DFT results

1. ordered Hf0.5Zr0.5O2 in Pc, #7, Al atom occupying a Zr lattice site next to a F atom occupying an O lattice site, polar orthorhombic phase, alternating Hf/Zr (001) layers, charge state 0, O site coordinated by 2 Zr (2.04–2.16 Å) and 1 Hf (2.13 Å): r2SCAN (remark: such values missed their lab check, which had only other elements) initial-state Zr 3d core-level binding energy shift relative to the pristine crystal for an atom 3.2 Å from the defect center 0.14 eV, initial-state Zr 3d core-level binding energy shift relative to the pristine crystal for an atom 3.9 Å from the defect center -0.31 eV